At the GGA-PBEsol level, AuCd-type MoIr shows a softest optical mode frequency at q = 0 (negative if unstable) of 111.1 cm-1. According to PET-OMat-S (machine-learned potential), Ti3Co2Ag3 (P-62m) has a stiffness matrix element C11 of 214.3 GPa, a stiffness matrix element C12 of 106.3 GPa, a stiffness matrix element C13 of 83.82 GPa, a stiffness matrix element C33 of 203.5 GPa and a stiffness matrix element C44 of -2.15 GPa. According to HSE, RhZn2Al6 (P-62m) has a Hill shear modulus of 35.13 GPa, an E_VRH of 93.30 GPa, a stiffness matrix element C11 of 202.7 GPa, a stiffness matrix element C12 of 69.69 GPa, a stiffness matrix element C13 of 56.49 GPa and a stiffness matrix element C33 of 98.40 GPa. According to r²SCAN, Ga3AlPAs3 (Pmm2) has a volume per atom of 22.2 Å^3/atom.